Computed values

formula, space group, case, method, remark, result, expt.
Hf6Pd16Ga7, Fm-3m, -, r2SCAN meta-GGA, -, ρ 11.69 g/cm^3; energy above the convex hull of competing phases 34 meV atom⁻¹; atomization energy per atom 5.01 eV atom⁻¹; density of states at the Fermi level 0.52 per eV per atom, -
triclinic Tl7Sc9O24 (1-31), P-1, -, r2SCAN meta-GGA, -, E_surf 0.85 J m⁻², -
tetragonal VW4Ge2Si (310), I4/mcm, -, DFT (PBEsol), -, work function 4.40 eV, -
monazite-type lanthanum arsenate, -, Zr-on-La substitution, the study of a defect in HSE06 (with r2SCAN's lattice and size correction), -, "Zr donor level below the conduction band minimum (HSE06) 2.36 eV; acceptor transition level of the defect above the valence band maximum (HSE06) 4.08 eV; deepest defect energy level above the VBM or below the CBM, whichever is closer (DFT-HSE06) 2.36 eV", -
triclinic GdYBi22Cu8O48, P1, -, r2SCAN+U, the magnetic order is undecided, net magnetic moment μ 0.09 μB/atom, -
hexagonal V9Hg2B16, P-6m2, -, r2SCAN meta-GGA, -, elongation of the equilibrium crystal shape 1; Wulff shape flatness 6.33; percentage of total facet area from the dominant form in the equilibrium morphology 75 %; weighted surface energy of the Wulff shape 0.98 J m⁻²; nanoparticle formation energy (size 5 nm) -0.558 eV atom⁻¹; ECS sphericity 0.56, -
tetragonal BaOs2As2, I4/mmm, face: (0 0 1), r2SCAN meta-GGA, -, relative area of the {001} form in the equilibrium morphology 30 %, -
trigonal Tb3Mg2B4, P-3m1, -, r2SCAN+rVV10, -, B_0 78 GPa, -
tetragonal ordered ZnGe0.5Si0.5As2, I-4, -, DD-RSH-CAM with spin-orbit coupling, -, "computed bandgap difference (lowest direct − fundamental, DD-RSH-CAM) 0.16 eV", -
monoclinic magnesium pyroarsenate, C2/c, -, r2SCAN meta-GGA, -, ρ 3.83 g/cm^3; atomization energy per atom 4.69 eV atom⁻¹, "Mg2As2O7 (thortveitite type, C2/m): density = 4.004 g/cm³ (X-ray density)"
tetragonal NaLiMgSiTe4, I-4, -, r2SCAN+rVV10, -, shear modulus 8 GPa; E-modulus 21 GPa, -
orthorhombic Cr4SiB4, Immm, -, DFT (PBEsol), -, ρ 6.10 g/cm^3; energy above the convex hull of competing phases 17 meV atom⁻¹; density of states at the Fermi level 0.45 per eV per atom, -
CaGdSc4O8, Pmn21, (110) surface, r2SCAN meta-GGA, -, E_surf 1.39 J m⁻², -
rhombohedral La4HfN5 (10-17), R-3m, -, r2SCAN meta-GGA, -, work function 2.31 eV, -
triclinic Gd8Lu4Al17Si3O45N3, P1, -, r2SCAN meta-GGA, -, formation enthalpy -3.37 eV atom⁻¹, -
cubic ScIr3B, Pm-3m, -, DFT (PBEsol), -, ρ 15.24 g/cm^3; energy above the convex hull of competing phases 93 meV atom⁻¹; density of states at the Fermi level 0.42 per eV per atom, -